Simulation summary

crystal & space group & case & functional & remark & result \\
\hline
(110) MgBa$_3$O surface & Pm$\bar{3}$m & - & r2SCAN+rVV10 & - & E$_{vac}$ − E$_F$ 2.65 eV \\
(0001) NbLi$_7$O$_6$ surface & R3 & - & r²SCAN & - & molecular CH$_4$ adsorption energy (DFT, r2SCAN) -0.10 eV \\
(001) Ag$_2$CeSi$_2$ surface & I4/mmm & - & r²SCAN & - & E$_{surf}$ 1.22 J m⁻² \\
ordered Ca$_4$Hg$_{0.5}$Zn$_{0.5}$Fe$_3$Si$_8$O$_{24}$ & C2 & carriers: electrons & HSE06 & without spin-orbit coupling & minimum direct CB1–CB2 splitting near the CBM (HSE06, up to 5 eV) 0.89 eV \\
Mg2VO4 & I41/amd & - & r2SCAN+U & - & incompressibility 169 GPa \\
RbSeS4 & P-1 & (-112) surface & r2SCAN+rVV10 & - & E$_{surf}$ 0.22 J m⁻² \\
(001) Al$_4$FeTc$_3$ surface & Pmma & - & r²SCAN & - & E$_{surf}$ 2.03 J m⁻² \\
Ge$_{11}$CN$_{16}$ & Pm & - & r2SCANh & - & calculated VBM–CBM gap 3.14 eV \\
(131) CoSmGe$_2$ surface & Cmcm & - & RPBE & - & N adsorption energy (RPBE) -0.02 eV \\
FeMo$_3$B$_3$ & Cmcm & - & r²SCAN & - & site magnetic moment (max.) 1.74 μ_B; saturation magnetisation μ_0M_s 0.27 T; abs(P(E$_F$)) 15 %; lowest energy among non-FM spin configurations, referenced to FM 27 meV per magnetic atom \\
Cu$_8$AgSr$_{15}$O$_{24}$ & C2 & - & r2SCAN+U & - & formation energy per atom -2.24 eV atom⁻¹ \\
CaAl$_2$O$_4$ (monocalcium aluminate) & P2$_1$ & - & an optimally tuned hybrid & - & calculated VBM–CBM gap 7.82 eV \\